Formula	Case	Theory	Remark	Lowest segregation energy E_seg,min with respect to the most stable solute site in bulk Ru (negative if bound) [eV]
Mo at the symmetric (20-21)[1-210] tilt GB in Ru (hcp)	solute concentration per unit boundary area: 1.39 nm⁻²	RPBE	the same calculation in r2SCAN missed its lab check	-0.19